compound; space group; case; method; result; lab value
hexagonal HfWAlC; #187; -; PET-OMat-S (machine-learned potential); lowest optical-branch frequency at the BZ center (negative for an imaginary mode) 57.18 cm-1; -
TiMoAlC; P-3m1; +3% biaxial strain in the (0001) plane; PET-OMat-S (machine-learned potential); lowest optical-branch frequency at the BZ center (negative for an imaginary mode) 87.78 cm-1; -
rutile-type magnesium fluoride; -; +1.6% uniaxial strain along [110], other dimensions held; PBE; "lowest optical-branch frequency at the BZ center (negative for an imaginary mode) 96.26 cm-1; relative permittivity εr (electronic contribution, averaged over directions) 1.968; long-wavelength refractive index n∞ averaged over polarisation directions 1.403"; "unstrained MgF2 (P42/mnm): refractive index 1.34 (typical value); unstrained MgF2 (rutile, P42/mnm): electronic permittivity 1.9"
plattnerite (lead dioxide); -; -0.8% uniaxial strain along [110]; PET-OMat-S (machine-learned potential); lowest optical-branch frequency at the BZ center (negative for an imaginary mode) -132.0 cm-1; -